Computed values

Formula  Case  Theory  Remark  As-In bond length (min) [Å]  Largest bond length d(As–In) [Å]  d(As–Zn_ads) [Å]
clean (110)-oriented InAs surface  surface As atom (bonded to 3 In, and to Zn of the adsorbate; 0.3 Å below the adsorbate-free surface's top heavy atom) beside the adsorbed product of the step ZnEt2 → ZnEt* + Et*, adsorbate coverage of 0.64 per nm²  r2SCAN+rVV10  the product may have lower forms  2.62  2.80  2.33